Simulation summary

compound, case, theory, remark, E_seg at the most stable site vs. the same site type in bulk CuAl2 (negative if bound) [eV]
θ-CuAl2 (112)[1-10] symmetric tilt grain boundary with Ti replacing Cu, areal solute density 1.21 atoms/nm², RPBE, not checked against measurements; may include another fault beside the boundary; a lower structure may exist, -1.15